1. ThLaB$_{2}$N$_{2}$ in Amm2: GGA-PBEsol logarithmically averaged phonon energy ħω_log 37.6 meV, λ$_{ep}$⟨(ħω)²⟩ 620 meV²
2. KRh2As2 in I4/mmm: GGA-PBEsol logarithmically averaged phonon energy ħω_log 14.5 meV, λ$_{ep}$⟨(ħω)²⟩ 82 meV²
3. ZrTiN2 in R-3m: GGA-PBEsol logarithmically averaged phonon energy ħω_log 32.6 meV, defect-free London length λ$_{L}$ 34 nm, clean-limit coherence length 69 nm, relative width of the superconducting gap distribution on the Fermi surface 40 %, λ$_{ep}$⟨(ħω)²⟩ 1153 meV²
4. LaRu$_{2}$P$_{2}$ (lanthanum ruthenium phosphide) in I4/mmm: GGA-PBEsol logarithmically averaged phonon energy ħω_log 12.6 meV, defect-free London length λ$_{L}$ 57 nm, clean-limit coherence length 150 nm, relative width of the superconducting gap distribution on the Fermi surface 119 %, λ$_{ep}$⟨(ħω)²⟩ 280 meV²
5. intermetallic La$_{3}$PdPt$_{2}$Sn$_{3}$ in P$\bar{6}$2m: GGA-PBEsol logarithmically averaged phonon energy ħω_log 10.3 meV, λ$_{ep}$⟨(ħω)²⟩ 32 meV²
6. RhCdSb (rhodium cadmium antimonide) in F$\bar{4}$3m: GGA-PBEsol logarithmically averaged phonon energy ħω_log 8.5 meV, defect-free London length λ$_{L}$ 39 nm, clean-limit coherence length 245 nm, relative width of the superconducting gap distribution on the Fermi surface 57 %, λ$_{ep}$⟨(ħω)²⟩ 92 meV²
7. PtCu3Be4 in Im-3m: GGA-PBEsol logarithmically averaged phonon energy ħω_log 16.7 meV, defect-free London length λ$_{L}$ 33 nm, clean-limit coherence length 276 nm, relative width of the superconducting gap distribution on the Fermi surface 25 %, λ$_{ep}$⟨(ħω)²⟩ 478 meV²
8. C14 Laves phase Tc$_{2}$Sc in P6$_{3}$/mmc: GGA-PBEsol logarithmically averaged phonon energy ħω_log 15.8 meV, defect-free London length λ$_{L}$ 72 nm, clean-limit coherence length 8 nm, relative width of the superconducting gap distribution on the Fermi surface 46 %, λ$_{ep}$⟨(ħω)²⟩ 480 meV²
9. CaYRu$_{4}$Si$_{4}$ (calcium yttrium ruthenium silicide) in P4/mmm: GGA-PBEsol logarithmically averaged phonon energy ħω_log 21.2 meV, λ$_{ep}$⟨(ħω)²⟩ 256 meV²
10. intermetallic Pd$_{2}$HgPb$_{2}$Bi in Fmm2: GGA-PBEsol logarithmically averaged phonon energy ħω_log 7.4 meV, defect-free London length λ$_{L}$ 49 nm, clean-limit coherence length 1456 nm, λ$_{ep}$⟨(ħω)²⟩ 37 meV²
11. B2 TlLi: GGA-PBEsol logarithmically averaged phonon energy ħω_log 7.4 meV, defect-free London length λ$_{L}$ 29 nm, clean-limit coherence length 487 nm, relative width of the superconducting gap distribution on the Fermi surface 19 %, λ$_{ep}$⟨(ħω)²⟩ 144 meV²
12. intermetallic MgHfBi in I4/mmm: GGA-PBEsol logarithmically averaged phonon energy ħω_log 11.7 meV, λ$_{ep}$⟨(ħω)²⟩ 36 meV²
13. RuPdBe2 in Fm-3m: GGA-PBEsol logarithmically averaged phonon energy ħω_log 23.4 meV, defect-free London length λ$_{L}$ 31 nm, clean-limit coherence length 4651 nm, λ$_{ep}$⟨(ħω)²⟩ 374 meV²
14. NaLi4 in I4/m: GGA-PBEsol logarithmically averaged phonon energy ħω_log 17.0 meV, λ$_{ep}$⟨(ħω)²⟩ 163 meV²
15. Nb2GeH2 in I4/mmm: GGA-PBEsol logarithmically averaged phonon energy ħω_log 16.2 meV, defect-free London length λ$_{L}$ 54 nm, clean-limit coherence length 71 nm, relative width of the superconducting gap distribution on the Fermi surface 45 %, λ$_{ep}$⟨(ħω)²⟩ 770 meV²
16. intermetallic Rh$_{4}$Hg$_{3}$Sn in Im$\bar{3}$m: GGA-PBEsol logarithmically averaged phonon energy ħω_log 10.3 meV, λ$_{ep}$⟨(ħω)²⟩ 18 meV²
17. intermetallic Nb$_{3}$ReOs$_{2}$ in P$\bar{3}$m1: GGA-PBEsol logarithmically averaged phonon energy ħω_log 10.9 meV, defect-free London length λ$_{L}$ 58 nm, clean-limit coherence length 12 nm, relative width of the superconducting gap distribution on the Fermi surface 30 %, λ$_{ep}$⟨(ħω)²⟩ 308 meV²
18. Ag$_{4}$AlO$_{2}$ (silver aluminum oxide) in R$\bar{3}$m: GGA-PBEsol logarithmically averaged phonon energy ħω_log 15.4 meV, λ$_{ep}$⟨(ħω)²⟩ 73 meV²
19. intermetallic KGa$_{2}$ in Imma: GGA-PBEsol logarithmically averaged phonon energy ħω_log 9.9 meV, defect-free London length λ$_{L}$ 75 nm, clean-limit coherence length 39 nm, relative width of the superconducting gap distribution on the Fermi surface 18 %, λ$_{ep}$⟨(ħω)²⟩ 150 meV²
20. intermetallic BaSn$_{5}$ in P6/mmm: GGA-PBEsol logarithmically averaged phonon energy ħω_log 6.9 meV, defect-free London length λ$_{L}$ 41 nm, clean-limit coherence length 245 nm, relative width of the superconducting gap distribution on the Fermi surface 41 %, λ$_{ep}$⟨(ħω)²⟩ 61 meV²
21. ThCo2B2C in I4/mmm: GGA-PBEsol logarithmically averaged phonon energy ħω_log 22.6 meV, λ$_{ep}$⟨(ħω)²⟩ 361 meV²
22. RhPtPbSb (rhodium platinum lead antimonide) in P3m1: GGA-PBEsol logarithmically averaged phonon energy ħω_log 9.1 meV, defect-free London length λ$_{L}$ 38 nm, clean-limit coherence length 580 nm, relative width of the superconducting gap distribution on the Fermi surface 73 %, λ$_{ep}$⟨(ħω)²⟩ 82 meV²
23. intermetallic LiHg$_{3}$ in Pm$\bar{3}$m: GGA-PBEsol logarithmically averaged phonon energy ħω_log 5.0 meV, defect-free London length λ$_{L}$ 34 nm, clean-limit coherence length 330 nm, relative width of the superconducting gap distribution on the Fermi surface 36 %, λ$_{ep}$⟨(ħω)²⟩ 70 meV²
24. Ti$_{2}$InN (titanium indium nitride) in R$\bar{3}$m: GGA-PBEsol logarithmically averaged phonon energy ħω_log 24.8 meV, defect-free London length λ$_{L}$ 76 nm, clean-limit coherence length 66 nm, relative width of the superconducting gap distribution on the Fermi surface 128 %, λ$_{ep}$⟨(ħω)²⟩ 613 meV²
25. intermetallic Sr$_{2}$Hg in I4/mmm: GGA-PBEsol logarithmically averaged phonon energy ħω_log 7.0 meV, λ$_{ep}$⟨(ħω)²⟩ 17 meV²
26. L10 HgPt: GGA-PBEsol logarithmically averaged phonon energy ħω_log 8.5 meV, λ$_{ep}$⟨(ħω)²⟩ 15 meV²
27. intermetallic YRhSn in P$\bar{6}$2m: GGA-PBEsol logarithmically averaged phonon energy ħω_log 8.4 meV, defect-free London length λ$_{L}$ 74 nm, clean-limit coherence length 359 nm, relative width of the superconducting gap distribution on the Fermi surface 253 %, λ$_{ep}$⟨(ħω)²⟩ 91 meV²
28. CaBeSi (calcium beryllium silicide) in P$\bar{6}$m2: GGA-PBEsol logarithmically averaged phonon energy ħω_log 28.6 meV, defect-free London length λ$_{L}$ 64 nm, clean-limit coherence length 1423 nm, λ$_{ep}$⟨(ħω)²⟩ 555 meV²
29. intermetallic La$_{2}$Ni$_{2}$In in Cmmm: GGA-PBEsol logarithmically averaged phonon energy ħω_log 9.3 meV, defect-free London length λ$_{L}$ 65 nm, clean-limit coherence length 329 nm, relative width of the superconducting gap distribution on the Fermi surface 51 %, λ$_{ep}$⟨(ħω)²⟩ 69 meV²
30. NbC (niobium carbide) in R$\bar{3}$m: GGA-PBEsol logarithmically averaged phonon energy ħω_log 29.2 meV, defect-free London length λ$_{L}$ 68 nm, clean-limit coherence length 11 nm, relative width of the superconducting gap distribution on the Fermi surface 17 %, λ$_{ep}$⟨(ħω)²⟩ 1667 meV²
31. intermetallic InPb in R$\bar{3}$m: GGA-PBEsol logarithmically averaged phonon energy ħω_log 5.1 meV, defect-free London length λ$_{L}$ 34 nm, clean-limit coherence length 179 nm, relative width of the superconducting gap distribution on the Fermi surface 31 %, λ$_{ep}$⟨(ħω)²⟩ 46 meV², defect-free depairing current density j$_{dp}$ 49 MA/cm²
32. intermetallic Ti$_{2}$Ag in I4/mmm: GGA-PBEsol logarithmically averaged phonon energy ħω_log 16.4 meV, λ$_{ep}$⟨(ħω)²⟩ 157 meV²